Simulation summary

Q: What does DFT (PBEsol) give for a (110) MgO/BeO superlattice in the rock-salt structure (5 and 1 cation planes in turn, stress-free, space group Pm, pseudocubic axes a ≤ b) (remark: the same calculation in PBEsol on the r2SCAN+rVV10 structure missed its lab check)?
A: The optical dielectric constant along the a axis is 3.17, the electronic dielectric constant ε∞ along b is 3.17 and the high-frequency dielectric constant along c is 3.17.

Q: What does PBEsol on r²SCAN+rVV10 geometries give for a perovskite SrTiO3 supercell of 8 formula units with 2 Ti replaced by In and 1 O removed (stress-free P1 cell, most stable ordering found, pseudocubic frame with a ≤ b ≤ c) (remark: this method missed its lab check)?
A: The optical dielectric constant along the a axis is 5.45, the electronic dielectric constant ε∞ along b is 5.24 and the high-frequency dielectric constant along c is 5.31.

Q: What does DFT-LDA give for Sr3Ti2O7:K,Ta (RP structure, 1 K_Sr and 1 Ta_Ti per 2 f.u.) (lowest arrangement found, stress-free, space group C2, the ideal Ruddlesden-Popper cell's axes a ≤ b) (remark: the same calculation in PBEsol on the r2SCAN+rVV10 structure missed its lab check; its symmetry isn't settled)?
A: The optical dielectric constant along the a axis is 5.27, the electronic dielectric constant ε∞ along b is 5.22 and the high-frequency dielectric constant along c is 4.91.

Q: What does PBEsol on r²SCAN+rVV10 geometries give for perovskite SrTiO3 with 1 Ti replaced by Ge in a supercell of 8 formula units (fully optimized at 0 GPa, space group R-3, pseudocubic axes chosen so that a ≤ b ≤ c) (remark: this method missed its lab check; its symmetry isn't settled)?
A: The optical dielectric constant along the a axis is 6.03, the electronic dielectric constant ε∞ along b is 6.03 and the high-frequency dielectric constant along c is 6.03.

Q: What does DFT (PBEsol) give for the 8-formula-unit perovskite SrTiO3 cell containing 1 Mg and 2 Ta in place of Ti atoms (stress-free P1 cell, most stable ordering found, pseudocubic frame with a ≤ b ≤ c) (remark: the same calculation in PBEsol on the r2SCAN+rVV10 structure missed its lab check; its symmetry isn't settled)?
A: The optical dielectric constant along the a axis is 5.53, the electronic dielectric constant ε∞ along b is 5.53 and the high-frequency dielectric constant along c is 5.42.

Task: estimate the DFT (PBEsol) result for anatase TiO2:Hf (3 Hf_Ti per 8 f.u.) (one SQS realization, zero-stress geometry, s.g. P2, axes in the parent anatase setting with a ≤ b) (remark: the same calculation in PBEsol on the r2SCAN+rVV10 structure missed its lab check).
Answer: optical dielectric constant along the a axis 5.72, electronic dielectric constant ε∞ along b 5.72 and high-frequency dielectric constant along c 5.28

Q: What does DFT-LDA give for a periodic stack of TiO2 and SnO2 (001) layers sharing one rutile lattice (3 and 1 cation planes in turn, stress-free, space group Imma, the ideal rutile cell's axes a ≤ b) (remark: the same calculation in PBEsol on the r2SCAN+rVV10 structure missed its lab check)?
A: The optical dielectric constant along the a axis is 6.31, the electronic dielectric constant ε∞ along b is 6.31 and the high-frequency dielectric constant along c is 7.32.

Q: What does PBEsol on r²SCAN+rVV10 geometries give for perovskite CaTiO3 with 2 Ti replaced by Zr in a supercell of 8 formula units (single stress-free SQS cell, P21, axes apc ≤ bpc ≤ cpc) (remark: this method missed its lab check; functionals give different space groups)?
A: The optical dielectric constant along the a axis is 5.75, the electronic dielectric constant ε∞ along b is 5.68 and the high-frequency dielectric constant along c is 5.54.

Task: estimate the DFT (PBEsol) result for the perovskite phase of CaTiO3 ((111) film at 0% biaxial strain, space group Pmn21, pseudocubic axes a ≤ b ≤ c) (remark: the same calculation in PBEsol on the r2SCAN+rVV10 structure missed its lab check).
Answer: optical dielectric constant along the a axis 6.26, electronic dielectric constant ε∞ along b 6.20 and high-frequency dielectric constant along c 6.20

Task: estimate the DFT (PBEsol) result for a (001) superlattice of anatase TiO2 and SnO2 (1 and 1 cation planes in turn, stress-free, space group I-4m2, the ideal anatase cell's axes a ≤ b) (remark: the same calculation in PBEsol on the r2SCAN+rVV10 structure missed its lab check).
Answer: optical dielectric constant along the a axis 5.47, electronic dielectric constant ε∞ along b 5.47 and high-frequency dielectric constant along c 5.12

Task: estimate the DFT (PBEsol) result for a perovskite CaTiO3 supercell of 8 formula units with 2 Ti replaced by Ga and 1 O removed (lowest-energy configuration found, zero stress, space group Pm, pseudocubic axes with a ≤ b ≤ c) (remark: the same calculation in PBEsol on the r2SCAN+rVV10 structure missed its lab check).
Answer: optical dielectric constant along the a axis 5.67, electronic dielectric constant ε∞ along b 5.62 and high-frequency dielectric constant along c 5.64

Q: What does PBEsol on r²SCAN+rVV10 geometries give for RP-structured Sr4Ti3O10 ((001) film clamped to the lattice of SrVO3, space group Cmce, the ideal Ruddlesden-Popper cell's axes a ≤ b) (remark: this method missed its lab check)?
A: The optical dielectric constant along the a axis is 5.80, the electronic dielectric constant ε∞ along b is 5.80 and the high-frequency dielectric constant along c is 5.45.

Q: What does DFT-LDA give for a Ruddlesden-Popper Sr2TiO4 supercell (4 f.u.) in which Pb replaces 2 of the Sr atoms (lowest arrangement found, stress-free, space group P-1, the ideal Ruddlesden-Popper cell's axes a ≤ b) (remark: the same calculation in PBEsol on the r2SCAN+rVV10 structure missed its lab check)?
A: The optical dielectric constant along the a axis is 5.95, the electronic dielectric constant ε∞ along b is 5.85 and the high-frequency dielectric constant along c is 5.40.

Q: What does DFT (PBEsol) give for F-doped anatase TiO2 with 4 F substituting for O and 1 titanium vacancy per 16 formula units (most stable of the configurations tested, unstressed, C2 space group, axes in the ideal anatase setting with a ≤ b) (remark: the same calculation in PBEsol on the r2SCAN+rVV10 structure missed its lab check)?
A: The optical dielectric constant along the a axis is 6.10, the electronic dielectric constant ε∞ along b is 6.10 and the high-frequency dielectric constant along c is 5.72.

Task: estimate the DFT (PBEsol) result for a perovskite (SrTiO3)_4 cell with 1 H inserted interstitially and In occupying 1 of the Ti positions (stress-free P1 cell, most stable ordering found, pseudocubic frame with a ≤ b ≤ c) (remark: the same calculation in PBEsol on the r2SCAN+rVV10 structure missed its lab check).
Answer: optical dielectric constant along the a axis 5.44, electronic dielectric constant ε∞ along b 5.09 and high-frequency dielectric constant along c 5.06

Q: What does PBEsol on r²SCAN+rVV10 geometries give for rutile-type TiO2 with 2 substitutional Y on the Ti sublattice and 2 interstitial H per 8-formula-unit cell (lowest arrangement found, stress-free, space group Ima2, the ideal rutile cell's axes a ≤ b) (remark: this method missed its lab check)?
A: The optical dielectric constant along the a axis is 5.70, the electronic dielectric constant ε∞ along b is 5.70 and the high-frequency dielectric constant along c is 6.15.

Q: What does DFT (PBEsol) give for rutile TiO2 with 1 Hf for Ti in 8 formula units ((101) film clamped to the lattice of SnO2, space group P1, the ideal rutile cell's axes) (remark: the same calculation in PBEsol on the r2SCAN+rVV10 structure missed its lab check; for one orientation of the dopants)?
A: The optical dielectric constant along the a axis is 6.02, the electronic dielectric constant ε∞ along b is 5.99 and the high-frequency dielectric constant along c is 7.71.

Q: What does PBEsol on r²SCAN+rVV10 geometries give for rutile-type TiO2 with 2 La on the Ti sublattice and 2 F on the O sublattice per 8-formula-unit cell (most stable of the configurations tested, unstressed P1 structure, axes as in ideal rutile with a ≤ b) (remark: this method missed its lab check; the rutile cell is partly reconstructed)?
A: The optical dielectric constant along the a axis is 4.80, the electronic dielectric constant ε∞ along b is 5.00 and the high-frequency dielectric constant along c is 5.51.

Q: What does DFT (PBEsol) give for a periodic stack of TiO2 and GeO2 (110) layers sharing one rutile lattice (2 and 2 cation planes in turn, stress-free, space group Pmma, the ideal rutile cell's axes a ≤ b) (remark: the same calculation in PBEsol on the r2SCAN+rVV10 structure missed its lab check)?
A: The optical dielectric constant along the a axis is 5.71, the electronic dielectric constant ε∞ along b is 5.71 and the high-frequency dielectric constant along c is 6.81.

Q: What does DFT (PBEsol) give for rocksalt MgO with 4 Mg replaced by Be in a supercell of 16 formula units (single quasirandom P1 structure, (001) thin film at a biaxial misfit strain of -1%, pseudocubic lattice parameters a ≤ b) (remark: the same calculation in PBEsol on the r2SCAN+rVV10 structure missed its lab check)?
A: The optical dielectric constant along the a axis is 3.18, the electronic dielectric constant ε∞ along b is 3.19 and the high-frequency dielectric constant along c is 3.20.

Task: estimate the DFT (PBEsol) result for the perovskite phase of NaTaO3 ((001)-oriented film under -1% biaxial strain, Pnma phase, pseudocubic axes with a ≤ b) (remark: the same calculation in PBEsol on the r2SCAN+rVV10 structure missed its lab check).
Answer: optical dielectric constant along the a axis 5.27, electronic dielectric constant ε∞ along b 5.27 and high-frequency dielectric constant along c 5.29

Task: estimate the DFT (PBEsol) result for rutile TiO2 with 2 Al for Ti and 1 O vacancy in 8 formula units (lowest arrangement found, (101) film clamped to the lattice of SnO2, space group P1, the ideal rutile cell's axes) (remark: the same calculation in PBEsol on the r2SCAN+rVV10 structure missed its lab check).
Answer: optical dielectric constant along the a axis 4.96, electronic dielectric constant ε∞ along b 5.02 and high-frequency dielectric constant along c 6.18

Q: What does DFT (PBEsol) give for anatase-phase TiO2 with 4 Al substituted for Ti and 2 O atoms removed in a cell of 12 formula units (one SQS realization, zero-stress geometry, s.g. P1, axes in the parent anatase setting with a ≤ b) (remark: the same calculation in PBEsol on the r2SCAN+rVV10 structure missed its lab check)?
A: The optical dielectric constant along the a axis is 4.83, the electronic dielectric constant ε∞ along b is 4.48 and the high-frequency dielectric constant along c is 4.79.

Q: What does PBEsol on r²SCAN+rVV10 geometries give for perovskite SrTiO3 with 3 Sr replaced by Ba in a supercell of 4 formula units (lowest arrangement found, (110) film at 0% biaxial strain, space group Pm, pseudocubic axes a ≤ b) (remark: this method missed its lab check; for one orientation of the dopants)?
A: The optical dielectric constant along the a axis is 5.98, the electronic dielectric constant ε∞ along b is 5.98 and the high-frequency dielectric constant along c is 6.00.